First-principles data

LDA gives InGa₇Se₇S (space group P3m1, no. 156) (at 6 GPa) a directional harmonic mean hole mass ⟨1/mh*⟩⁻¹ of 0.204 m0.
r2SCAN gives LaCdIn2Al4 (space group P4/mmm) (+3% uniaxial strain along [110]) a cell volume per atom of 23 A^3/atom.